First-principles data

Q: What does HSE06 give for TaPt2 (Immm) (remark: doubtful: it includes the strain energy of another functional's geometry)?
A: The formation energy is -0.90 eV per atom.

Q: What does HSE06 give for ZrTiZn (I4mm) (remark: doubtful: it includes the strain energy of another functional's geometry)?
A: The formation energy is -0.15 eV per atom.

Task: estimate the PBEsol result for Al₅P₃AsSb (R3m).
Answer: formation energy -0.41 eV per atom

Task: estimate the r²SCAN result for W₃Ti₂TaC₃ (P3m1).
Answer: formation energy -0.48 eV per atom

Q: What does PET-MAD-S 1.6 (machine-learned potential) give for Bi₂Zn₂Sr (P-3m1)?
A: The formation energy is -0.44 eV per atom.

Task: estimate the PBEsol+D3 result for Sr₂LiNTe (P4/mmm).
Answer: formation energy -1.29 eV per atom

Q: What does LAK give for AlIn₄As₅ (I-4m2) (remark: doubtful: it includes the strain energy of another functional's geometry)?
A: The formation energy is -0.45 eV per atom.

Q: What does r²SCAN give for Hf4NiGe (I422)?
A: The formation energy is -0.47 eV per atom.

Q: What does PBEsol give for Sr₃BaO₈ (Imm2)?
A: The formation energy is -1.93 eV per atom.

Task: estimate the rMS-RPBEl result for KRb2YI6 (R-3).
Answer: formation energy -1.56 eV per atom

Q: What does r²SCAN give for AgCu (Fd-3m)?
A: The formation energy is 0.15 eV per atom.

Q: What does OFR2 give for NbCuIn2 (P4/mmm)?
A: The formation energy is -0.01 eV per atom.

Q: What does MACE-MPA-0 (machine-learned potential) give for AuPdTi (I4mm)?
A: The formation energy is -0.60 eV per atom.

Q: What does optB88-vdW give for CuNiRu (I4mm)?
A: The formation energy is 0.18 eV per atom.

Q: What does PBEsol give for OsRu3Se8 (R-3)?
A: The formation energy is -0.43 eV per atom.

Task: estimate the PBEsol result for Ga₆InSb₅As₂ (R3m).
Answer: formation energy -0.15 eV per atom

Q: What does vdW-DF give for AuPt₂Ca₃ (P4/mmm) (remark: doubtful: it includes the strain energy of another functional's geometry)?
A: The formation energy is -1.02 eV per atom.

Task: estimate the PET-OMat-S (machine-learned potential) result for TiZrAs₂ (P-6m2).
Answer: formation energy -1.02 eV per atom

Q: What does r²SCAN give for Ga₃Sc₂N₅ (Imm2)?
A: The formation energy is -1.08 eV per atom.

Q: What does PBEsol give for NiRhW₂ (Pmm2)?
A: The formation energy is -0.08 eV per atom.

Q: What does r²SCAN give for CuAg₂AsO₄ (I-4)?
A: The formation energy is -0.73 eV per atom.

Q: What does r²SCAN give for SnPdYLi (F-43m)?
A: The formation energy is -0.88 eV per atom.

Task: estimate the r²SCAN result for Li₄Cs₄PoTe₃ (I4mm).
Answer: formation energy -1.23 eV per atom

Task: estimate the PET-OMAD-S (machine-learned potential) result for InCdPSe (R3m).
Answer: formation energy -0.37 eV per atom